First-principles data

The 11 O atoms (those within 4 Å of the defect) at interstitial H (charge -1; as H on metal; nearest metals Ga at 1.5 Å, Ga at 3.0 Å, Ga at 3.0 Å, Ga at 3.2 Å and Ga at 3.3 Å) in amorphous indium gallium oxide with an atomic In:Ga ratio of 1:5 was studied in DFT (r2SCAN) (remark: not checked against measurements; a learned potential made the glass; usually not the lowest form at this charge; without the cell's charged background, about 0.2 eV higher per unit of positive charge), where its initial-state contribution to the mean oxygen 1s binding-energy shift from the same atoms in the absence of the defect equals -0.14 eV. Within DFT (r2SCAN), the 11 O atoms (those within 4 Å of the defect) at an O vacancy (charge +2; the missing O was bonded to 1 In and 2 Ga; nearest metals In at 2.4 Å, Ga at 2.4 Å, Zn at 2.7 Å, Zn at 2.8 Å and Zn at 3.0 Å) in amorphous InGaZnO_x (In/Ga/Zn molar ratio 1/2/1) (remark: not checked against measurements; a learned potential made the glass; without the cell's charged background, about 0.2 eV higher per unit of positive charge) is found to have an initial-state contribution to the mean oxygen 1s binding-energy shift from the same atoms in the absence of the defect of 0.03 eV. Within DFT (r2SCAN), the 8 non-hydroxyl O atoms (those within 4 Å of the defect) at interstitial H (charge -1; as a hydroxyl; nearest metals Zn at 2.6 Å, In at 2.6 Å, In at 2.7 Å, In at 2.8 Å and In at 2.8 Å) in amorphous indium zinc oxide with an atomic In:Zn ratio of 5:1 (remark: not checked against measurements; a learned potential made the glass; it may ionize in a larger cell; metals trap two of the electrons, and in HSE06 such forms are almost never as stable as charge +1; includes a lasting rearrangement of the glass; without the cell's charged background, about 0.2 eV higher per unit of positive charge) is found to have an initial-state contribution to the mean oxygen 1s binding-energy shift from the same atoms in the absence of the defect of -0.13 eV. The 14 O atoms (those within 4 Å of the defect) at an O vacancy holding one H (charge -1; as H on metal; the missing O was bonded to 1 Ga and 2 Zn; nearest metals Zn at 1.5 Å, Ga at 1.6 Å, Zn at 1.9 Å, Ga at 3.2 Å and Zn at 3.2 Å) in amorphous Ga-Zn oxide (Ga:Zn = 1:2) was studied in DFT (r2SCAN) (remark: not checked against measurements; a learned potential made the glass; metals trap two of the electrons, and in HSE06 such forms are almost never as stable as charge +1; without the cell's charged background, about 0.2 eV higher per unit of positive charge), where its initial-state contribution to the mean oxygen 1s binding-energy shift from the same atoms in the absence of the defect equals -0.16 eV. Within DFT (r2SCAN), the 11 O atoms (those within 4 Å of the defect) at an O vacancy (charge +2; the missing O was bonded to 3 In; nearest metals In at 2.4 Å, In at 2.5 Å, In at 3.0 Å, Zn at 3.1 Å and In at 3.2 Å) in amorphous In-Ga-Zn oxide (In:Ga:Zn = 3:1:1) (remark: not checked against measurements; a learned potential made the glass; without the cell's charged background, about 0.2 eV higher per unit of positive charge) is found to have an initial-state contribution to the mean oxygen 1s binding-energy shift from the same atoms in the absence of the defect of 0.16 eV. Within DFT (r2SCAN), the 14 O atoms (those within 4 Å of the defect) at an O vacancy (charge 0; the missing O was bonded to 2 In and 2 Zn; nearest metals Zn at 1.8 Å, In at 1.9 Å, Zn at 2.1 Å, In at 2.4 Å and Ga at 3.4 Å) in amorphous InGaZnO_x (In/Ga/Zn molar ratio 4/2/3) (remark: not checked against measurements; a learned potential made the glass) is found to have an initial-state contribution to the mean oxygen 1s binding-energy shift from the same atoms in the absence of the defect of 0.10 eV. The 13 O atoms (those within 4 Å of the defect) at an O vacancy holding one H (charge +1; as H on metal; the missing O was bonded to 2 In and 2 Zn; nearest metals Zn at 2.0 Å, In at 2.2 Å, Zn at 2.3 Å, In at 2.4 Å and In at 2.8 Å) in amorphous In-Zn oxide (In:Zn = 1:5) was studied in DFT (r2SCAN) (remark: not checked against measurements; a learned potential made the glass; without the cell's charged background, about 0.2 eV higher per unit of positive charge), where its initial-state contribution to the mean oxygen 1s binding-energy shift from the same atoms in the absence of the defect equals 0.20 eV. Within DFT (r2SCAN), the 14 O atoms (those within 4 Å of the defect) at an O vacancy (charge +2; the missing O was bonded to 1 In and 2 Ga; nearest metals Ga at 2.1 Å, Ga at 2.2 Å, In at 2.9 Å, In at 3.3 Å and Ga at 3.4 Å) in amorphous In-Ga oxide (In:Ga = 1:2) (remark: not checked against measurements; a learned potential made the glass; without the cell's charged background, about 0.2 eV higher per unit of positive charge) is found to have an initial-state contribution to the mean oxygen 1s binding-energy shift from the same atoms in the absence of the defect of 0.40 eV. Within DFT (r2SCAN), the 10 O atoms (those within 4 Å of the defect) at an O vacancy (charge +2; the missing O was bonded to 2 Ga and 1 Zn; nearest metals Ga at 2.0 Å, Ga at 2.4 Å, Zn at 2.9 Å, Ga at 3.0 Å and Zn at 3.7 Å) in amorphous gallium zinc oxide with an atomic Ga:Zn ratio of 2:1 (remark: not checked against measurements; a learned potential made the glass; includes a lasting rearrangement of the glass; without the cell's charged background, about 0.2 eV higher per unit of positive charge) is found to have an initial-state contribution to the mean oxygen 1s binding-energy shift from the same atoms in the absence of the defect of 0.27 eV. The 15 O atoms (those within 4 Å of the defect) at an O vacancy with one H 2.6 Å away (charge -1; as H on metal; the missing O was bonded to 4 In; the metals nearest to the vacant site are In at 1.8 Å, In at 2.1 Å, In at 2.3 Å, In at 3.0 Å and In at 3.9 Å) in amorphous In2O3 was studied in DFT (r2SCAN) (remark: not checked against measurements; a learned potential made the glass; it may ionize in a larger cell; metals trap two of the electrons, and in HSE06 such forms are almost never as stable as charge +1; without the cell's charged background, about 0.2 eV higher per unit of positive charge), where its initial-state contribution to the mean oxygen 1s binding-energy shift from the same atoms in the absence of the defect equals -0.03 eV. Within DFT (r2SCAN), the 14 O atoms (those within 4 Å of the defect) at an O vacancy holding one H (charge +1; as H on metal; the missing O was bonded to 1 In and 3 Zn; nearest metals Zn at 2.0 Å, In at 2.2 Å, Zn at 2.3 Å, In at 3.0 Å and Zn at 3.1 Å) in amorphous In-Zn oxide (In:Zn = 1:1) (remark: not checked against measurements; a learned potential made the glass; includes a lasting rearrangement of the glass; without the cell's charged background, about 0.2 eV higher per unit of positive charge) is found to have an initial-state contribution to the mean oxygen 1s binding-energy shift from the same atoms in the absence of the defect of 0.12 eV. The 13 O atoms (those within 4 Å of the defect) at an O vacancy holding one H (charge +1; as H on metal; the missing O was bonded to 3 Ga; nearest metals Ga at 1.8 Å, Ga at 2.2 Å, Ga at 2.3 Å, Ga at 3.1 Å and Ga at 3.6 Å) in a-Ga$_{2}$O$_{3}$ was studied in DFT (r2SCAN) (remark: not checked against measurements; a learned potential made the glass; without the cell's charged background, about 0.2 eV higher per unit of positive charge), where its initial-state contribution to the mean oxygen 1s binding-energy shift from the same atoms in the absence of the defect equals 0.10 eV. The 13 O atoms (those within 4 Å of the defect) at an O vacancy (charge +2; the missing O was bonded to 4 In; nearest metals In at 2.3 Å, In at 2.3 Å, In at 2.5 Å, In at 2.7 Å and Ga at 3.8 Å) in amorphous indium gallium oxide with an atomic In:Ga ratio of 2:1 was studied in DFT (r2SCAN) (remark: not checked against measurements; a learned potential made the glass; without the cell's charged background, about 0.2 eV higher per unit of positive charge), where its initial-state contribution to the mean oxygen 1s binding-energy shift from the same atoms in the absence of the defect equals 0.19 eV. The 13 O atoms (those within 4 Å of the defect) at an O vacancy (charge 0; the missing O was bonded to 1 Ga and 3 Zn; nearest metals Zn at 1.6 Å, Zn at 1.6 Å, Zn at 1.9 Å, Ga at 2.2 Å and Ga at 3.2 Å) in amorphous Ga-Zn oxide (Ga:Zn = 1:1) was studied in DFT (r2SCAN) (remark: not checked against measurements; a learned potential made the glass), where its initial-state contribution to the mean oxygen 1s binding-energy shift from the same atoms in the absence of the defect equals 0.01 eV. Within DFT (r2SCAN), the 15 non-hydroxyl O atoms (those within 4 Å of the defect) at interstitial H (charge -1; as a hydroxyl; nearest metals In at 2.5 Å, In at 2.5 Å, In at 2.6 Å, In at 2.8 Å and In at 3.2 Å) in amorphous In-Ga oxide (In:Ga = 3:1) (remark: not checked against measurements; a learned potential made the glass; metals trap two of the electrons, and in HSE06 such forms are almost never as stable as charge +1; includes a lasting rearrangement of the glass; without the cell's charged background, about 0.2 eV higher per unit of positive charge) is found to have an initial-state contribution to the mean oxygen 1s binding-energy shift from the same atoms in the absence of the defect of -0.08 eV. Within DFT (r2SCAN), the 10 O atoms (those within 4 Å of the defect) at an O vacancy (charge 0; the missing O was bonded to 2 Ga and 1 Zn; nearest metals Ga at 1.5 Å, Ga at 1.5 Å, Zn at 2.1 Å, Zn at 3.0 Å and Zn at 3.4 Å) in amorphous gallium zinc oxide with an atomic Ga:Zn ratio of 1:5 (remark: not checked against measurements; a learned potential made the glass) is found to have an initial-state contribution to the mean oxygen 1s binding-energy shift from the same atoms in the absence of the defect of 0.00 eV.